Calculated properties

dried non-crystalline SiO2 with strained, surface-exposed Si and free OH at an areal density of 1.4 nm⁻², C atom (bonded to 3 H and Si; C-Si 1.85 Å) of intact adsorbed SiMe3(NMe2), surface coverage 0.69 nm⁻² by PBEsol ΔSCF on r²SCAN+rVV10 geometries (remark: its lab check passed, but had no case like this; one small patch, and a learned potential made the glass; the surface is metastable, as it has a lower form) -> C 1s BE (vs. E_vac of the adsorbate-free surface, one-point calibration to experiment) 289.84 eV